DFT results

Q: What does r²SCAN give for Au₃AlSbBi (space group P2₁/m)?
A: The density of states N(E) averaged over approximately E_F ± 0.4 eV is 0.345 states/eV per atom.

Q: What does HSE06 give for Ba₂ZnAl (space group Imm2)?
A: The E_form is -0.14 eV per atom.

Task: estimate the HSE06+D3 result for rhombohedral dibismuth triselenide (space group R3̄m) (uniaxial strain ∥ [11̄00]: +1.5%).
Answer: calculated energy band gap 0.88 eV
As measured, unstrained Bi2Se3 (tetradymite, R-3m) has a band gap of 0.27 eV (298 K).

Q: What does r²SCAN give for Mg₄STe₃ (space group P3m1)?
A: The single-crystal elastic constant C13 is 28.73 GPa, the single-crystal elastic constant C33 is 67.67 GPa, the single-crystal elastic constant C44 is 12.31 GPa, the Poisson's ratio ν_H in the Hill approximation is 0.344, the polycrystalline P-wave velocity is 4.168 km s⁻¹ and the isotropic aggregate V_S is 2.033 km s⁻¹.